Simulation summary

Compound & Space group & Case & Theory & Calculated widest DOS gap near the Fermi level EF [eV] & Calculated gap between the highest occupied and lowest unoccupied levels [eV] \\
\hline
B5N4P & Imm2 & Si substituting for N (site 2 of 2), 1 in 20 & HSE06 & 1.143 & 0.000 \\